Computed values

Within r2SCAN+rVV10, a Pbcn HfO<sub>2</sub> (111) slab in vacuum (5 cation layers) (reference cell for hkl: 4.9 × 5.7 × 5.2 Å, adsorbate loading per face: 1 HF per 48 Å²) (remark: not checked against measurements; the bare film is only metastable; it may have no barrier to the lower form; sensitive to the arrangement of H; only metastable) is found to have an IP − IP_bare (each from the bulk valence band edge and averaged over both faces) of 0.18 eV.
A C atom (in C6H7; bonded to 3 C, and to Ni of the surface) of reacted Pt(MeCp)Me3 (split into C2H6Pt (on Ni and Si), C6H7 (on Ni and Si) and CH3 (on Si)) on pristine (010) facet of Pnma NiSi (smallest lattice constant b) (surface coverage 0.89 nm⁻²) was studied in r2SCAN on r2SCAN+rVV10 geometries (remark: the thin slab distorts; the surface is metastable, as it has a lower form; other products may be lower), where its C Bader charge (ground state) equals -0.07 e, its Bader atomic charge q(C) in the core-hole final state, hole charge counted equals -1.20 e and its Bader electrons gained by the adsorbate upon core-hole creation (overestimates the charge transfer) equals 0.81.
The reaction Si-Si + NH3 → Si-NH2 + H-Si of one molecule with one Si-Si bond in amorphous SiOₓ with x = 1.75 (modelled as Si40O70) (mean over 3 typical bonds) was studied in r2SCAN on r2SCAN+rVV10 geometries (remark: the same calculation in r2SCAN+rVV10 missed its lab check on reaction energies; the glass is a bond-switching model; many such bonds gave no path), where its energy of reaction from the separated gas molecule and glass, negative when energetically favored equals 0.44 eV.
Within r2SCAN with HSE06 band edges, Ag in an interstitial position in cubic Sc<sub>2</sub>O<sub>3</sub> in Ia-3 (at the chemical-potential limit giving the lowest formation energy, Δμ(Ag) = 0 eV (elemental reference)) (remark: a lower state may be missing; an unsure finite-size correction; not checked against measurements) is found to have a defect formation energy of the +3 charge state for E<sub>F</sub> at the valence band edge of -0.35 eV.
non-polar orthorhombic (Pbcn) HfO2 with Ba on 3.12% of the cation sites and Ta on 6.25% of the cation sites (stress-free, one quasi-random Hf29Ta2BaO64 cell) was studied in DFT-PBEsol (remark: not checked against measurements), where its energy relative to the polar o-phase (Pca2_1) equals 41.4 meV per formula unit.
Within rev-vdW-DF2 on r2SCAN+rVV10 geometries, one triplet O2 molecule in a-Ga<sub>2</sub>O<sub>3</sub> (at one cell's bottleneck, in a ring of 5 Ga and 5 O atoms, centred 1.44 Å from the nearest atom of the undisturbed glass, closest contact O to Ga 2.17 Å) (remark: not checked against measurements; a learned potential made the glass; bonds of the glass change; the search can miss sites where the gas takes an electron or reacts; the gas is partly an ion, which semilocal DFT favours) is found to have a gas permeation barrier, taken as the maximum insertion energy along the easiest path through the glass with respect to the free gas of 3.09 eV and an E<sub>a</sub> for diffusion (highest transition state on the easiest route through the glass vs. the most stable site) of 2.30 eV.
Within PBE0-D3(BJ) on r2SCAN+rVV10 geometries, the reaction Si-O + H2 → Si-H + H-O of one molecule with one Si-O bond in densified form of amorphous SiO<sub>2</sub> (one bond selected for low E<sub>TS</sub>, r = 1.65 Å, CN(attacked Si) = 4 O, CN(leaving O) = 2 Si, θ(Si–O–Si) = 124°) (remark: not checked against measurements; the glass is a bond-switching model) is found to have a ΔE(free molecule + empty glass → pre-reaction complex) of 0.34 eV.
Ga on W's site in WC in P-6m2 (rich limits set by the pure elements or spontaneous vacancies, ignoring other compounds) was studied in DFT-r2SCAN (remark: not checked against measurements), where its solution energy of Ga under W-rich conditions, relative to bulk Ga equals 4.83 eV and its solution energy of Ga under C-rich conditions, relative to bulk Ga equals 4.37 eV.
Within scalar-relativistic Hartree-Fock, an isolated neutral Hf–Hg atom pair (spin treatment: unrestricted, state: lowest found) (remark: unlike r2SCAN's) is found to have a N↑ − N↓ at 0.7 Å separation of 4, a N↑ − N↓ at 0.8 Å separation of 4, a N↑ − N↓ at 2.2 Å separation of 4 and a N↑ − N↓ at 2.4 Å separation of 4.
Within r2SCAN molecular dynamics, the recoil ejection of F from the surface of initially bare cubic TaN(100), then modified (added F: 5.2 per nm²) (T = 0 K, cell area A = 0.77 nm², outward recoil ⊥ surface, outermost F bound to 1 surface Ta) (remark: not checked against measurements; the fragment may still share charge with the slab where its flight was stopped; r2SCAN probably overstates the slab's magnetism; from the kinematics of one elastic head-on hit from behind, so not a sputtering threshold) is found to have a minimum He ion energy needed to transfer the threshold recoil energy of 10.4 eV, a minimum Ne ion energy needed to transfer the threshold recoil energy of 6.01 eV, a minimum Ar ion energy needed to transfer the threshold recoil energy of 6.87 eV, a minimum Kr ion energy needed to transfer the threshold recoil energy of 9.96 eV, a minimum Xe ion energy needed to transfer the threshold recoil energy of 13.6 eV and an electron energy at which the maximum energy transfer T<sub>max</sub> equals the threshold recoil energy of 49.6 keV.
An ordered monolayer of the carboxylic acid C8H8O2 (R-COOH → RCOO* + H*, R = benzyl, H* on a surface anion) on bare α-Al<sub>2</sub>O<sub>3</sub>(0001) slab (2.56 molecules/nm², 1 per cell) was studied in rev-vdW-DF2 (remark: not checked against measurements), where its ΔE<sub>rxn</sub> per molecule (vs uncoated surface + gas, negative if favourable) equals -2.86 eV and its reaction energy per unit area relative to the uncoated surface and gas-phase molecules (negative = favorable) equals -7.3 eV/nm².
2,2,6,6-tetramethyl-3,5-heptanedione (enol) adsorbed on hydroxylated anatase TiO2(001), with 4.7 terminal OH per nm² (intact molecule, surface coverage 0.39 nm^-2) was studied in r2SCAN+rVV10 (remark: the real surface's reconstruction is left out), where its deformation energy of the surface equals 0.10 eV, its E<sub>def</sub>(adsorbate) equals 0.07 eV, its ΔE<sub>int</sub> of the deformed adsorbate and slab equals -1.29 eV and its change in nonlocal dispersion energy on adsorption equals -0.53 eV.